First-principles data

| formula | symmetry | system | functional | remark | result |
|---|---|---|---|---|---|
| W3Mo | Cmmm, #65 | same cell size and shape as W3Cr | r2SCAN+rVV10 | - | mean density of states in a window of roughly ±0.2 eV centred on EF 0.435 states/eV per atom; mean Fermi speed 8.300 10⁵ m/s |
| HfTi3Zr4N2 | Fmmm, #69 | - | HSE03 | - | mean density of states in a window of roughly ±0.2 eV centred on EF 0.762 states/eV per atom |
| BiInSb2Te6 | Imm2, #44 | - | MS-B86bl | - | mean density of states in a window of roughly ±0.2 eV centred on EF 0.457 states/eV per atom |
| Zn2Pt5Cu | I4/mmm, #139 | - | r2SCAN meta-GGA | doubtful | mean density of states in a window of roughly ±0.2 eV centred on EF 0.543 states/eV per atom |